| compound | system | method | remark | ML thickness (top atom of uncoated substrate to top atom of film, leaving out H) [Å] |
|---|---|---|---|---|
| adsorbate-free W(110) surface | ordered monolayer of the alcohol C8H18O (R-OH → RO* + ½ H2, R = octyl), 3.54 molecules per square nanometre, with 1 in the computational cell | rev-vdW-DF2 | this kind of calculation missed its lab check | 8.3 |
| clean (0001) facet of α-phase Al₂O₃ | ordered monolayer of the phosphonic acid C4H11O3P (R-PO(OH)2 → RPO3H* + H*, R = butyl, H* on a surface anion), 2.56 molecules per square nanometre, with 1 in the computational cell | rev-vdW-DF2 | this kind of calculation missed its lab check; protons moved, so the layer isn't quite the equation's product; includes a rearrangement of the surface | 7.5 |
| bare Cu(111) | ordered monolayer of the thiol C12H26S (R-SH → RS* + ½ H2, R = dodecyl), 3.64 molecules per nm², 1 per cell | rev-vdW-DF2 | this kind of calculation missed its lab check; without the metal adatoms that real thiolates bind | 11.2 |
| adsorbate-free Cu₂O(111) | ordered monolayer of the thiol C10H5F17S (R-SH → RS* + H*, R = 1H,1H,2H,2H-perfluorodecyl, H* on a surface anion), 3.23 molecules per square nanometre, with 1 in the computational cell | rev-vdW-DF2 | this kind of calculation missed its lab check; a non-stoichiometric surface may be more stable; includes a rearrangement of the surface | 12.4 |